* Bi2O2Te (bismuth oxytelluride) in I4/mmm, Nb substituting for Bi, substituted fraction x = 1/10: HSE06 electronic density of states near the Fermi level (within about 0.4 eV) 0.210 states/eV per atom
* SnZn2Zr5 in Fmmm, neutral Zn vacancy defect (site 1 of 2), supercell of 32 atoms: PBEsol electronic density of states near the Fermi level (within about 0.4 eV) 1.260 states/eV per atom